Simulation summary

## BiVSb14Te24 (Cm)
r2SCAN+rVV10 results
density: 6.43 g/cm3
signed distance to the hull of all other phases (positive above): 7 meV per atom
cohesion energy: 2.83 eV per atom
D(EF): 0.22 per eV per atom

## Ca3NCl3 (P21/m)
r²SCAN results
density: 2.55 g/cm3
signed distance to the hull of all other phases (positive above): 20 meV per atom
cohesion energy: 4.33 eV per atom

## CaNi3ZnAl (P2/m)
r²SCAN results
density: 5.79 g/cm3
signed distance to the hull of all other phases (positive above): 43 meV per atom
cohesion energy: 3.86 eV per atom
D(EF): 0.53 per eV per atom

## Co(ClO4)2 (R-3)
r²SCAN results
density: 2.90 g/cm3
signed distance to the hull of all other phases (positive above): 202 meV per atom
cohesion energy: 2.87 eV per atom
lab value: Co(ClO4)2 (R-3m): density = 2.95 g/cm³

## UPt2Si (Pnma)
r²SCAN results
density: 15.11 g/cm3
signed distance to the hull of all other phases (positive above): 38 meV per atom
cohesion energy: 6.31 eV per atom
D(EF): 0.56 per eV per atom

## La2Sc3Ga4 (P21/c)
r2SCAN+rVV10 results
density: 5.44 g/cm3
signed distance to the hull of all other phases (positive above): -3 meV per atom
cohesion energy: 4.36 eV per atom
D(EF): 0.59 per eV per atom

## KLiSe (P4/nmm)
r2SCAN+rVV10 results
density: 2.89 g/cm3
signed distance to the hull of all other phases (positive above): -59 meV per atom
cohesion energy: 3.16 eV per atom

## FeCo4Al3 (Im-3m)
r²SCAN results
density: 6.85 g/cm3
signed distance to the hull of all other phases (positive above): 36 meV per atom
cohesion energy: 4.72 eV per atom
D(EF): 0.37 per eV per atom